compound  space group  system  functional  remark  WF [eV]
SnB2O3F2  No. 157  freestanding sheet, 5-layer stack  r2SCAN+rVV10  doubtful  10.07
VRu3Si2  No. 123  (1 1 0)-oriented surface, 6.2-Å-thick slab  DFT (r2SCAN)  -  4.79
Cu5Zn2Al  No. 139  (1 0 0)-oriented surface, 3.7-Å-thick slab  DFT-PBEsol  doubtful  4.37
TiTa2Ru4Al  No. 123  (1 1 0)-oriented surface, 10.9-Å-thick slab  HSEsol  -  4.69
ZrTiSn  I4/mmm  (100) surface, 4.0 Å film  HISS  doubtful  3.89
Sc8RuCu2  No. 12  (1 1 0)-oriented surface, 13.4-Å-thick slab  HSEsol  -  3.21
Cu2NiO3  No. 59  (0 1 0)-oriented surface, 18.7-Å-thick slab  PBEsol+SOC  not the ground state  4.83
Ge3Se4  C2/m  (010) surface, 9.3 Å film  hybrid DFT (HSE06)  doubtful: this k-mesh is coarse for a metal  5.02
ScNi2B2C  I4/mmm  (100) surface, 8.4 Å film  DFT (r2SCAN)  -  4.37
BaLa2Co  R-3m  (11-20) surface, 6.0 Å film  DFT-PBEsol  -  2.47
Mn2AuC  No. 166  (11-20)-oriented surface, 5.8-Å-thick slab  HSE03  doubtful  4.01
nickel disilicide (NiSi2)  -  slab model of the (311) surface, thickness ≈ 15 Å, Al substituted for the outermost Si  DFT-PBEsol  -  4.77
YAuAgIn  No. 216  (1 1 0)-oriented surface, 4.9-Å-thick slab  hybrid DFT (HSE06)  -  3.73
ditantalum nitride (Ta2N)  No. 162  (10-11)-oriented surface, 6.7-Å-thick slab  r2SCAN+SOC  -  3.65
Mo3Cr4  I4/mmm  (110) surface, 10.5 Å film  hybrid DFT (HSE06)  -  4.66
ScTiIrNi  F-43m  (110) surface, 6.6 Å film  DFT-PBEsol  -  4.00
NbCu2Zn3  No. 123  (1 1 0)-oriented surface, 8.0-Å-thick slab  DFT (r2SCAN)  -  4.38
Th2NSbO  I-4m2  (100) surface, 6.0 Å film  DFT (LDA)  -  2.81
beta-tungsten monoboride  -  (1 0 0)-oriented surface, 4.7-Å-thick slab  DFT (LDA)  -  4.60
Rh8Pd  No. 139  (1 1 0)-oriented surface, 11.4-Å-thick slab  r2SCAN+rVV10  -  5.21
Ta4AlSi  No. 97  (1 0 0)-oriented surface, 12.4-Å-thick slab  WC  -  3.92
Rh3Ga  No. 221  (1 1 1)-oriented surface, 10.9-Å-thick slab  hybrid DFT (HSE06)  -  4.88
Au4Cu4Ge  No. 139  (0 0 1)-oriented surface, 3.8-Å-thick slab  rev-vdW-DF2  -  5.07
Au3Ag  No. 187  (11-20)-oriented surface, 5.7-Å-thick slab  DFT-PBEsol  -  4.92